Simulation summary

Compound & Theory & Remark & Result \\
\hline
amorphous Zn35In33Ga32 oxide & r2SCAN+rVV10 & a learned potential made the glass & density 5.889 g/cm³; Young's modulus 102 GPa; mean coordination of the cations 4.75; mean bond length 2.022 Å; formation energy -1.78 eV/atom \\
non-crystalline Zr0.59Si0.28Ta0.08Hf0.05O2.04 & r2SCAN+rVV10 & a learned potential made the glass & density 5.026 g/cm³; Young's modulus 117 GPa; mean coordination of the cations 5.68; mean bond length 2.018 Å; formation energy -3.40 eV/atom \\
amorphous Al80Mg14Ta6 oxide & r2SCAN+rVV10 & a learned potential made the glass & density 3.581 g/cm³; Young's modulus 138 GPa; mean coordination of the cations 4.67; mean bond length 1.853 Å; formation energy -3.18 eV/atom \\
non-crystalline As15Ge27Sb26Se32 & r2SCAN+rVV10 & a learned potential made the glass & density 5.233 g/cm³; Young's modulus 32.6 GPa; mean coordination 3.00; mean bond length 2.577 Å; formation energy -0.0271 eV/atom \\
non-crystalline La0.5Hf0.34Zr0.16O1.75 & r2SCAN+rVV10 & a learned potential made the glass & density 7.103 g/cm³; Young's modulus 100 GPa; mean coordination of the cations 6.57; mean bond length 2.308 Å; formation energy -3.74 eV/atom \\
amorphous In75Al17W8 oxide & r2SCAN+rVV10 & a learned potential made the glass & density 6.387 g/cm³; Young's modulus 99.1 GPa; mean coordination of the cations 5.47; mean bond length 2.085 Å; formation energy -2.07 eV/atom \\
non-crystalline Nb0.4Ta0.3Ti0.23Si0.07O2.35 & r2SCAN+rVV10 & a learned potential made the glass & density 5.139 g/cm³; Young's modulus 79.4 GPa; mean coordination of the cations 5.43; mean bond length 1.929 Å; formation energy -2.98 eV/atom \\
non-crystalline Si0.6Ba0.4O1.6 & r2SCAN+rVV10 & a learned potential made the glass & density 3.919 g/cm³; Young's modulus 55.6 GPa; mean coordination of the cations 5.39; mean bond length 2.277 Å; formation energy -3.16 eV/atom \\
non-crystalline Ge21Sb11Se68 & r2SCAN+rVV10 & a learned potential made the glass & density 4.431 g/cm³; Young's modulus 15.2 GPa; mean coordination 2.54; mean bond length 2.443 Å; formation energy -0.181 eV/atom \\
melt-quenched amorphous 47.1ZrO2-18.3La2O3-12.4Y2O3-22.2HfO2 (mol%) & r2SCAN+rVV10 & a learned potential made the glass & density 6.337 g/cm³; Young's modulus 119 GPa; mean coordination of the cations 6.57; mean bond length 2.271 Å; formation energy -3.75 eV/atom \\
non-crystalline Se0.5Te0.3Ge0.2 & r2SCAN+rVV10 & a learned potential made the glass & density 4.650 g/cm³; Young's modulus 15.6 GPa; mean coordination 2.45; mean bond length 2.489 Å; formation energy -0.0820 eV/atom \\
amorphous Si67B28Ba5 oxide & r2SCAN+rVV10 & a learned potential made the glass & density 2.336 g/cm³; Young's modulus 51.1 GPa; mean coordination of the cations 3.87; mean bond length 1.683 Å; formation energy -2.87 eV/atom \\
non-crystalline Ta0.53Ti0.19Ge0.17Zr0.11O2.265 & r2SCAN+rVV10 & a learned potential made the glass & density 6.299 g/cm³; Young's modulus 92.2 GPa; mean coordination of the cations 5.48; mean bond length 1.945 Å; formation energy -2.92 eV/atom \\
non-crystalline Lu0.5Zr0.31Hf0.19O1.75 & r2SCAN+rVV10 & a learned potential made the glass & density 8.083 g/cm³; Young's modulus 134 GPa; mean coordination of the cations 6.27; mean bond length 2.182 Å; formation energy -3.73 eV/atom \\
amorphous Al58Y29Si13 oxide & r2SCAN+rVV10 & a learned potential made the glass & density 3.673 g/cm³; Young's modulus 122 GPa; mean coordination of the cations 4.99; mean bond length 1.979 Å; formation energy -3.38 eV/atom \\
non-crystalline Sn0.71Zn0.15In0.14O1.78 & r2SCAN+rVV10 & a learned potential made the glass & density 6.431 g/cm³; Young's modulus 119 GPa; mean coordination of the cations 5.57; mean bond length 2.069 Å; formation energy -1.73 eV/atom \\
non-crystalline SiBLaOxNy (Si:B:La = 59:23:18, O:N = 51:49) & r2SCAN+rVV10 & a learned potential made the glass & density 3.462 g/cm³; Young's modulus 106 GPa; mean coordination of the cations 4.25; mean bond length 1.906 Å; formation energy -2.08 eV/atom \\
amorphous Al75Mg25 oxynitride with 24% N & r2SCAN+rVV10 & a learned potential made the glass & density 3.009 g/cm³; Young's modulus 163 GPa; mean coordination of the cations 4.37; mean bond length 1.884 Å; formation energy -2.66 eV/atom \\
non-crystalline Zr0.37La0.31Al0.25Si0.07O1.72 & r2SCAN+rVV10 & a learned potential made the glass & density 5.126 g/cm³; Young's modulus 107 GPa; mean coordination of the cations 5.99; mean bond length 2.191 Å; formation energy -3.56 eV/atom \\
non-crystalline In0.5Ga0.38Sn0.12O1.56 & r2SCAN+rVV10 & a learned potential made the glass & density 6.309 g/cm³; Young's modulus 114 GPa; mean coordination of the cations 5.26; mean bond length 2.056 Å; formation energy -1.86 eV/atom \\
non-crystalline Sn0.64Zn0.22Ge0.14O1.78 & r2SCAN+rVV10 & a learned potential made the glass & density 6.204 g/cm³; Young's modulus 111 GPa; mean coordination of the cations 5.46; mean bond length 2.029 Å; formation energy -1.71 eV/atom \\
amorphous B69Si31 oxide & r2SCAN+rVV10 & a learned potential made the glass & density 1.945 g/cm³; Young's modulus 25.6 GPa; mean coordination of the cations 3.30; mean bond length 1.460 Å; formation energy -2.67 eV/atom \\
amorphous Ti76Ge15Ta9 oxide & r2SCAN+rVV10 & a learned potential made the glass & density 4.451 g/cm³; Young's modulus 113 GPa; mean coordination of the cations 5.40; mean bond length 1.921 Å; formation energy -3.03 eV/atom \\
non-crystalline AlLaYOxNy (Al:La:Y = 82:10:8, O:N = 93:7) & r2SCAN+rVV10 & a learned potential made the glass & density 3.731 g/cm³; Young's modulus 128 GPa; mean coordination of the cations 4.79; mean bond length 1.974 Å; formation energy -3.19 eV/atom \\